Simulation summary

Calculations on a native O interstitial (O_i) in AgNb3O8 (space group #72) with r2SCAN with HSE06 band edges (remark: further charges may be stable) yield a zero phonon line (electron capture at charge +1) of 1.97 eV, a relaxation energy (electron capture at charge +1) of 0.76 eV, a mean phonon energy (electron capture at charge +1) of 38 meV, a classical barrier to nonradiative capture (electron capture at charge +1) of 0.48 eV, an emission peak if radiative (electron capture at charge +1) of 1.21 eV and an emission width at 300 K (electron capture at charge +1) of 0.51 eV.
With r²SCAN, we obtain for ordered Ba0.5Sr1.5Au (space group #12) a field gradient Vzz (Ba) of -4.22 ×10²¹ V/m², a field gradient's asymmetry (Ba) of 0.89, a quadrupole coupling size (Ba) of 24.1 MHz and a highest NQR line (Ba) of 13.5 MHz.